{"compound": "hexagonal CoCu", "space_group": "P-6m2, no. 187", "method": "LDA", "DOS near E_F (about ±0.2 eV) [states/eV per atom]": 1.183, "average v_F [10⁵ m/s]": 2.758, "spin polarization P close to the Fermi level [%]": -64.41, "largest local spin magnetic moment μ_spin [μB]": 1.396}
{"compound": "tetragonal AgCuAl2", "space_group": "P4/mmm, no. 123", "method": "LDA", "DOS near E_F (about ±0.2 eV) [states/eV per atom]": 0.355, "average v_F [10⁵ m/s]": 9.282}
{"compound": "AlB2-type TaB2", "space_group": "P6/mmm, no. 191", "method": "LDA", "DOS near E_F (about ±0.2 eV) [states/eV per atom]": 0.317, "average v_F [10⁵ m/s]": 8.985}
{"compound": "trigonal Ge2SiC", "space_group": "P3m1, no. 156", "method": "GFN1-xTB (tight binding)", "DOS near E_F (about ±0.2 eV) [states/eV per atom]": 0.455, "average v_F [10⁵ m/s]": 5.206}